Calculated properties

MACE-MPA-0 (machine-learned potential) predicts that YScAl2O6 in P21/c has a ΔHf of -3.23 eV/atom. LDA predicts that Cr2PSb in P-6m2 (on the lattice of Cr2PAs) has a magnetic moment of 0.96 μB per atom. HSE06@PBE predicts that Al2PAs in Pm ([010] axis strained uniaxially by +1.6%) has a computed smallest valence-to-conduction band gap at the same k-point of 1.993 eV. r²SCAN predicts that ZrO2 in Pca21 (remark: doubtful) has a CBM effective mass of 1.90 mₑ.